Relaxed structures from a DFT study of Zn on Al's site at the Sb core of the 30° Shockley partial in AlSb (F-43m)

They can include metastable forms and reference structures, such as a clean host or a free molecule. Learned potentials proposed many of the starting structures, and made any amorphous part.

The defect in the dipole's cell (Al287Sb288Zn, charge -1), relaxed in r2SCAN:
576
Lattice="23.3494 -21.4254 1.0394 22.1577 21.4254 -0.9375 0 0 17.4789" pbc="T T T"
Sb 13.615 10.25 -0.401
Al 16.151 11.131 -0.264
Al 31.293 11.14 -0.33
Sb 18.725 6.68 -0.212
Sb 26.309 6.667 -0.179
Al 21.252 7.559 -0.177
Al 28.823 7.553 -0.238
Sb 21.228 10.234 -0.191
Sb 28.79 10.225 -0.242
Al 23.752 11.12 -0.186
Sb 16.185 13.813 -0.235
Al 18.723 14.697 -0.157
Al 26.272 14.687 -0.18
Al 18.785 4.006 -0.139
Al 26.383 3.994 -0.118
Sb 23.754 13.796 -0.147
Sb 18.793 17.374 -0.064
Sb 26.3 17.361 -0.096
Al 23.998 0.432 0.04
Al 16.56 0.462 0.047
Al 21.331 18.282 -0.037
Sb 14.106 -0.483 0.139
Al 14.141 -3.158 0.298
Al 29.271 -3.119 0.253
Sb 31.912 -7.56 0.421
Sb 34.465 -3.909 0.416
Al 11.685 -6.863 0.499
Al 34.445 -6.614 0.523
Sb 11.713 -4.235 0.507
Sb 9.136 -7.632 0.642
Al 6.645 -3.149 0.773
Al 37.026 -3.066 0.909
Sb 6.699 -0.462 0.932
Al 4.254 0.486 1.045
Sb 44.901 -0.463 1.165
Al 42.402 0.446 1.231
Sb 4.609 3.141 1.319
Sb 37.195 -0.406 1.366
Al 7.19 3.994 1.353
Sb 7.25 6.681 1.489
Al 37.579 4.078 1.615
Sb 37.62 6.74 1.654
Al 9.808 7.549 1.673
Sb 12.433 3.07 1.792
Sb 35.072 3.257 1.809
Al 32.586 7.618 1.804
Sb 32.568 10.279 1.83
Al 12.343 11.17 1.756
Sb 14.902 6.671 1.858
Sb 30.094 6.677 1.938
Sb 17.427 10.241 1.934
Sb 10.449 -0.661 1.994
Al 14.938 3.985 1.964
Al 30.158 4.001 2.003
Sb 22.524 6.669 2.016
Al 17.432 7.56 1.957
Al 25.044 7.554 2.006
Sb 25.012 10.227 1.995
Al 19.959 11.125 1.992
Al 27.53 11.113 1.951
Sb 19.978 13.803 2.031
Sb 27.522 13.784 1.987
Al 22.505 14.696 2.049
Sb 32.741 -0.453 2.119
Sb 20.073 3.113 2.067
Sb 27.652 3.106 2.069
Al 22.594 3.996 2.081
Sb 22.561 17.372 2.141
Al 25.085 18.281 2.116
Sb 25.301 -0.461 2.219
Al 20.232 0.445 2.244
Al 27.812 0.433 2.181
Sb 17.726 -0.45 2.291
Al 12.83 0.481 2.266
Sb 20.401 -18.299 2.394
Al 22.922 -17.394 2.356
Sb 22.995 -14.718 2.439
Al 25.526 -13.83 2.448
Al 22.992 -6.691 2.448
Sb 22.929 -4.017 2.375
Al 17.875 -3.121 2.403
Al 25.45 -3.131 2.38
Al 17.974 -13.807 2.504
Sb 25.55 -11.151 2.481
Sb 17.978 -11.137 2.532
Al 20.496 -10.251 2.482
Al 28.085 -10.266 2.528
Sb 20.472 -7.578 2.465
Sb 28.074 -7.586 2.499
Al 15.421 -6.705 2.548
Sb 15.375 -4.032 2.497
Sb 30.564 -4.011 2.48
Al 33.091 -3.078 2.532
Al 30.607 -6.689 2.581
Al 10.402 -3.272 2.617
Al 35.056 0.718 2.618
Sb 33.164 -11.175 2.693
Al 12.936 -10.288 2.674
Sb 12.921 -7.626 2.709
Sb 35.716 -7.555 2.74
Al 7.875 -6.754 2.841
Sb 7.89 -4.092 2.905
Al 38.265 -6.702 2.979
Al 8.171 0.463 2.994
Sb 38.325 -4.022 3.07
Al 40.888 -3.144 3.169
Sb 3.081 -0.463 3.237
Al 0.59 0.456 3.301
Sb 41.152 -0.474 3.397
Al 38.655 0.399 3.502
Sb 8.512 3.089 3.544
Sb 38.802 3.101 3.75
Al 11.108 3.894 3.916
Sb 11.073 6.606 3.905
Al 36.367 7.61 3.86
Al 33.868 4.178 4.004
Sb 33.828 6.817 3.995
Al 13.605 7.543 4.019
Sb 13.61 10.243 3.968
Al 31.309 11.138 4.036
Al 28.831 7.566 4.127
Sb 28.797 10.238 4.126
Al 16.147 11.131 4.106
Sb 16.172 13.817 4.139
Sb 16.261 3.111 4.18
Sb 31.425 3.106 4.175
Al 18.79 3.997 4.238
Al 26.385 3.996 4.248
Sb 18.721 6.673 4.157
Sb 26.318 6.67 4.188
Al 21.249 7.557 4.194
Sb 21.23 10.233 4.178
Al 23.754 11.123 4.184
Sb 23.767 13.801 4.221
Al 18.712 14.697 4.218
Al 26.288 14.696 4.188
Al 31.52 0.409 4.329
Sb 23.874 3.106 4.274
Sb 18.772 17.374 4.318
Sb 26.344 17.376 4.269
Al 21.308 18.279 4.339
Sb 21.535 -0.456 4.416
Sb 29.019 -0.462 4.411
Al 16.406 0.449 4.448
Al 24.038 0.436 4.396
Sb 24.164 -18.292 4.537
Al 26.703 -17.39 4.547
Al 19.146 -17.402 4.595
Sb 26.786 -14.713 4.638
Al 21.735 -13.826 4.632
Sb 24.26 -7.584 4.642
Sb 19.15 -4.021 4.584
Sb 26.73 -4.026 4.588
Al 21.66 -3.127 4.551
Al 29.256 -3.124 4.63
Sb 13.88 -0.477 4.566
Sb 19.215 -14.722 4.672
Al 29.331 -13.834 4.697
Sb 21.752 -11.148 4.664
Sb 29.362 -11.147 4.727
Al 16.721 -10.256 4.728
Al 24.278 -10.26 4.661
Sb 16.698 -7.587 4.717
Al 19.21 -6.692 4.651
Al 26.79 -6.701 4.67
Al 14.102 -3.14 4.676
Sb 14.214 -11.16 4.826
Al 31.902 -10.251 4.848
Sb 31.916 -7.555 4.792
Sb 34.483 -3.907 4.781
Al 11.626 -6.693 4.877
Al 34.452 -6.614 4.889
Sb 11.591 -3.998 4.891
Sb 9.13 -7.619 5.011
Al 6.712 -3.153 5.135
Sb 6.982 -0.471 5.238
Al 35.115 0.717 5.233
Al 37.066 -3.1 5.258
Al 4.452 0.454 5.374
Sb 44.82 -0.464 5.561
Al 42.323 0.448 5.639
Sb 37.43 -0.473 5.715
Sb 4.645 3.126 5.674
Al 7.209 3.996 5.728
Sb 7.253 6.681 5.847
Al 37.605 4.081 5.954
Sb 37.629 6.742 6.024
Sb 35.115 3.235 6.132
Al 9.804 7.539 6.054
Al 12.344 11.169 6.127
Sb 12.4 3.045 6.22
Sb 14.895 6.66 6.239
Al 32.579 7.628 6.207
Sb 32.565 10.286 6.214
Al 14.946 3.973 6.331
Al 30.147 4.007 6.341
Sb 30.087 6.682 6.307
Al 17.433 7.552 6.327
Sb 17.425 10.234 6.3
Al 27.529 11.109 6.322
Sb 20.086 3.112 6.438
Sb 27.644 3.107 6.439
Sb 22.527 6.669 6.384
Al 25.047 7.553 6.372
Sb 25.012 10.226 6.364
Al 19.958 11.12 6.359
Sb 19.981 13.798 6.395
Sb 27.516 13.779 6.362
Al 22.508 14.695 6.413
Sb 32.96 -0.392 6.472
Al 22.604 3.996 6.451
Sb 22.569 17.372 6.499
Al 25.093 18.286 6.47
Sb 17.762 -0.459 6.595
Sb 25.27 -0.465 6.611
Al 20.26 0.444 6.578
Al 27.769 0.434 6.582
Al 22.909 -17.392 6.731
Sb 20.384 -18.298 6.769
Sb 22.989 -14.715 6.811
Al 25.519 -13.82 6.82
Sb 20.47 -7.578 6.841
Al 22.99 -6.693 6.821
Sb 15.382 -4.043 6.841
Sb 22.925 -4.02 6.751
Sb 30.589 -3.988 6.845
Al 17.881 -3.129 6.758
Al 25.445 -3.134 6.754
Al 12.674 0.431 6.808
Al 17.98 -13.805 6.871
Sb 17.98 -11.135 6.906
Sb 25.55 -11.142 6.851
Al 20.497 -10.25 6.855
Al 28.086 -10.258 6.9
Sb 28.083 -7.575 6.869
Al 15.428 -6.714 6.905
Al 30.618 -6.672 6.95
Al 33.122 -3.043 6.889
Al 12.935 -10.291 7.01
Sb 12.925 -7.631 7.004
Sb 33.168 -11.185 7.055
Sb 35.711 -7.557 7.113
Al 7.869 -6.766 7.22
Al 10.376 -3.277 7.196
Sb 7.865 -4.106 7.312
Al 38.258 -6.699 7.36
Sb 38.305 -4.017 7.467
Sb 3.128 -0.455 7.528
Al 40.865 -3.135 7.552
Al 0.63 0.457 7.615
Al 8.007 0.487 7.556
Sb 10.376 -0.661 7.816
Sb 41.056 -0.458 7.82
Sb 8.467 3.115 7.95
Al 38.551 0.473 7.963
Sb 38.784 3.148 8.134
Al 36.363 7.616 8.226
Al 11.065 3.921 8.328
Al 33.867 4.056 8.347
Sb 11.064 6.623 8.289
Sb 13.61 10.246 8.339
Sb 33.853 6.728 8.353
Al 13.604 7.548 8.399
Al 31.294 11.14 8.409
Sb 16.278 3.111 8.547
Sb 31.39 3.134 8.533
Sb 18.728 6.681 8.528
Al 28.824 7.553 8.501
Sb 21.228 10.235 8.548
Sb 28.79 10.225 8.497
Al 16.152 11.126 8.476
Sb 16.182 13.809 8.504
Al 31.606 0.471 8.615
Sb 23.873 3.103 8.648
Al 18.8 4.008 8.602
Al 26.386 3.995 8.621
Sb 26.309 6.667 8.56
Al 21.256 7.56 8.563
Al 23.753 11.121 8.554
Sb 23.755 13.797 8.593
Al 18.721 14.695 8.582
Al 26.273 14.688 8.56
Sb 26.301 17.363 8.643
Sb 29.098 -0.451 8.745
Sb 18.791 17.372 8.675
Al 21.33 18.281 8.702
Sb 21.49 -0.456 8.799
Al 24 0.431 8.78
Al 16.574 0.455 8.788
Sb 24.179 -18.292 8.895
Al 26.72 -17.393 8.904
Al 21.647 -3.126 8.923
Sb 14.119 -0.491 8.882
Al 19.144 -17.395 8.974
Sb 19.214 -14.717 9.045
Sb 26.79 -14.715 8.998
Al 21.734 -13.823 9.005
Sb 21.756 -11.146 9.035
Al 24.281 -10.257 9.033
Sb 24.266 -7.58 9.011
Al 19.197 -6.691 9.024
Al 26.796 -6.694 9.038
Sb 19.134 -4.018 8.957
Sb 26.742 -4.017 8.955
Al 14.145 -3.17 9.04
Al 29.27 -3.117 8.993
Al 29.335 -13.842 9.07
Sb 29.363 -11.154 9.095
Al 16.71 -10.257 9.099
Sb 16.683 -7.586 9.092
Sb 14.192 -11.139 9.196
Al 31.904 -10.262 9.217
Sb 31.912 -7.564 9.161
Al 11.686 -6.867 9.239
Sb 11.713 -4.238 9.249
Sb 34.464 -3.911 9.155
Al 34.445 -6.617 9.263
Sb 9.136 -7.631 9.381
Al 6.646 -3.149 9.513
Al 37.026 -3.067 9.649
Sb 6.704 -0.457 9.673
Al 4.253 0.485 9.783
Sb 44.9 -0.464 9.903
Al 42.401 0.445 9.97
Sb 37.194 -0.407 10.106
Sb 4.614 3.142 10.057
Al 7.19 4.005 10.14
Sb 7.243 6.687 10.235
Al 37.578 4.078 10.355
Sb 37.62 6.74 10.394
Sb 35.071 3.258 10.548
Al 9.798 7.538 10.451
Al 32.586 7.618 10.543
Al 12.344 11.166 10.502
Sb 12.438 3.073 10.568
Sb 14.907 6.678 10.61
Sb 32.568 10.279 10.57
Sb 10.439 -0.668 10.742
Al 14.967 3.998 10.696
Al 30.158 4.001 10.743
Sb 30.094 6.678 10.677
Al 17.443 7.562 10.7
Al 25.045 7.554 10.746
Sb 17.428 10.242 10.675
Sb 25.012 10.228 10.735
Al 19.96 11.126 10.732
Al 27.53 11.113 10.691
Sb 27.521 13.784 10.726
Sb 20.079 3.112 10.808
Sb 27.653 3.106 10.81
Al 22.599 3.996 10.82
Sb 22.525 6.669 10.757
Sb 19.978 13.804 10.77
Al 22.505 14.696 10.788
Sb 32.741 -0.453 10.858
Al 27.812 0.434 10.921
Sb 22.56 17.372 10.88
Al 25.084 18.281 10.855
Sb 17.732 -0.452 11.034
Sb 25.302 -0.461 10.96
Al 20.237 0.444 10.984
Al 12.827 0.45 11.002
Sb 20.4 -18.299 11.132
Al 22.92 -17.393 11.094
Sb 22.93 -4.018 11.115
Al 17.879 -3.124 11.143
Al 25.451 -3.131 11.12
Sb 22.995 -14.717 11.178
Al 17.974 -13.807 11.244
Al 25.525 -13.828 11.19
Sb 25.549 -11.149 11.22
Al 20.496 -10.251 11.222
Sb 20.472 -7.578 11.205
Sb 28.074 -7.586 11.239
Al 22.992 -6.691 11.188
Sb 15.38 -4.037 11.238
Sb 30.564 -4.011 11.219
Sb 17.978 -11.137 11.272
Al 28.083 -10.265 11.269
Al 15.423 -6.709 11.288
Al 30.606 -6.689 11.32
Al 33.091 -3.078 11.271
Sb 33.166 -11.185 11.43
Al 12.936 -10.288 11.414
Al 10.402 -3.282 11.363
Al 35.056 0.718 11.357
Sb 12.922 -7.626 11.45
Sb 35.716 -7.559 11.48
Al 7.874 -6.755 11.581
Sb 7.887 -4.093 11.646
Al 38.265 -6.704 11.719
Al 8.162 0.465 11.749
Sb 38.325 -4.024 11.809
Al 40.887 -3.146 11.908
Sb 3.082 -0.463 11.976
Al 0.59 0.456 12.038
Sb 41.152 -0.475 12.136
Al 38.655 0.398 12.242
Sb 8.508 3.087 12.311
Sb 38.802 3.1 12.489
Al 36.367 7.609 12.599
Al 11.105 3.89 12.715
Al 33.868 4.178 12.744
Sb 11.071 6.604 12.667
Sb 33.828 6.817 12.735
Sb 13.61 10.243 12.712
Al 13.603 7.542 12.777
Al 16.147 11.131 12.85
Al 31.308 11.139 12.775
Sb 16.259 3.113 12.921
Sb 31.426 3.106 12.915
Sb 18.721 6.673 12.901
Sb 26.318 6.67 12.928
Al 21.25 7.556 12.935
Al 28.831 7.566 12.867
Sb 21.229 10.233 12.918
Sb 28.797 10.238 12.865
Al 23.754 11.123 12.924
Sb 16.173 13.817 12.879
Al 26.287 14.695 12.929
Sb 23.874 3.106 13.015
Al 18.789 3.997 12.973
Al 26.385 3.996 12.988
Sb 23.766 13.8 12.961
Al 18.712 14.696 12.958
Sb 26.342 17.374 13.009
Al 24.039 0.436 13.136
Al 31.52 0.409 13.068
Sb 18.772 17.374 13.058
Al 21.309 18.279 13.078
Sb 21.535 -0.456 13.158
Sb 29.02 -0.462 13.151
Al 16.403 0.45 13.185
Sb 24.162 -18.292 13.272
Al 19.146 -17.402 13.335
Al 26.7 -17.389 13.288
Sb 19.151 -4.021 13.325
Sb 26.731 -4.026 13.328
Al 21.66 -3.127 13.291
Sb 13.879 -0.473 13.31
Sb 19.215 -14.722 13.411
Sb 26.786 -14.712 13.378
Al 21.734 -13.826 13.372
Sb 21.752 -11.148 13.404
Al 24.278 -10.26 13.402
Sb 24.26 -7.583 13.382
Al 19.21 -6.692 13.392
Al 26.79 -6.701 13.41
Al 14.102 -3.137 13.411
Al 29.256 -3.124 13.37
Al 29.332 -13.832 13.456
Sb 29.362 -11.146 13.467
Al 16.721 -10.256 13.468
Sb 16.699 -7.587 13.458
Sb 31.916 -7.556 13.528
Sb 34.484 -3.907 13.519
Sb 14.215 -11.161 13.566
Al 31.904 -10.253 13.589
Al 11.626 -6.692 13.618
Al 34.452 -6.614 13.629
Sb 11.592 -3.997 13.636
Sb 9.131 -7.619 13.751
Al 6.709 -3.154 13.878
Al 37.067 -3.1 13.998
Sb 6.977 -0.478 13.987
Al 35.116 0.717 13.973
Al 4.45 0.455 14.114
Sb 44.822 -0.464 14.3
Al 42.324 0.448 14.377
Sb 4.634 3.127 14.409
Sb 37.431 -0.473 14.454
Al 7.199 3.985 14.511
Sb 7.262 6.676 14.591
Al 37.606 4.08 14.694
Sb 37.629 6.742 14.763
Al 9.815 7.543 14.835
Sb 35.116 3.234 14.872
Al 32.579 7.628 14.946
Al 12.342 11.172 14.872
Sb 12.381 3.062 14.991
Sb 14.89 6.655 14.989
Sb 30.087 6.682 15.047
Sb 17.425 10.233 15.042
Sb 32.565 10.286 14.953
Al 14.912 3.962 15.063
Al 30.147 4.006 15.081
Sb 22.526 6.669 15.124
Al 17.424 7.55 15.069
Al 25.047 7.552 15.112
Sb 25.011 10.225 15.104
Al 19.957 11.119 15.099
Al 27.529 11.108 15.062
Sb 19.981 13.798 15.135
Sb 27.516 13.778 15.102
Sb 32.961 -0.393 15.211
Sb 20.08 3.113 15.177
Sb 27.644 3.106 15.179
Al 22.599 3.996 15.19
Al 22.508 14.695 15.153
Sb 22.569 17.372 15.239
Al 25.093 18.286 15.21
Sb 17.756 -0.456 15.336
Al 20.255 0.445 15.316
Al 27.769 0.433 15.322
Sb 25.27 -0.464 15.351
Sb 20.384 -18.298 15.507
Al 22.909 -17.393 15.469
Sb 22.989 -14.716 15.55
Sb 22.925 -4.019 15.492
Al 17.878 -3.125 15.498
Al 25.445 -3.134 15.494
Al 12.662 0.461 15.543
Al 17.98 -13.805 15.611
Al 25.52 -13.821 15.562
Sb 17.98 -11.135 15.646
Sb 25.551 -11.142 15.59
Al 20.497 -10.25 15.595
Al 28.088 -10.257 15.642
Sb 20.47 -7.577 15.581
Sb 28.084 -7.575 15.608
Al 15.427 -6.709 15.644
Al 22.99 -6.692 15.562
Sb 15.379 -4.039 15.58
Sb 30.59 -3.989 15.583
Al 33.123 -3.043 15.628
Al 12.935 -10.291 15.749
Sb 12.925 -7.631 15.744
Al 30.62 -6.673 15.688
Sb 33.167 -11.181 15.792
Sb 35.712 -7.554 15.852
Al 10.374 -3.263 15.938
Al 7.869 -6.765 15.96
Al 38.258 -6.698 16.101
Sb 7.866 -4.107 16.052
Sb 38.307 -4.016 16.207
Al 40.867 -3.135 16.292
Sb 3.128 -0.455 16.269
Al 7.992 0.516 16.301
Al 0.63 0.457 16.354
Sb 10.364 -0.648 16.547
Sb 41.058 -0.458 16.56
Al 38.553 0.473 16.702
Sb 8.495 3.116 16.677
Sb 38.786 3.148 16.874
Sb 11.064 6.595 17.03
Al 36.363 7.616 16.966
Zn 11.055 3.935 17.063
Al 33.867 4.056 17.087
Sb 33.853 6.728 17.093
Al 13.568 7.551 17.136
Sb 16.264 3.116 17.286
Sb 31.391 3.133 17.273
Al 31.606 0.47 17.355
Sb 23.87 3.103 17.388
Sb 21.487 -0.454 17.538
Sb 29.098 -0.452 17.485
Sb 24.175 -18.292 17.634
Al 26.716 -17.395 17.644
Al 19.146 -17.396 17.714
Sb 26.792 -14.717 17.737
Al 21.735 -13.824 17.744
Sb 19.132 -4.015 17.696
Sb 26.742 -4.017 17.695
Al 21.645 -3.125 17.662
Sb 19.215 -14.717 17.784
Al 29.34 -13.845 17.808
Sb 29.365 -11.155 17.834
Sb 21.757 -11.147 17.774
Al 16.709 -10.255 17.839
Al 24.282 -10.257 17.773
Sb 16.681 -7.584 17.831
Sb 24.267 -7.581 17.751
Al 19.196 -6.689 17.763
Al 26.796 -6.694 17.778
Sb 14.192 -11.139 17.935
Al 31.905 -10.258 17.955
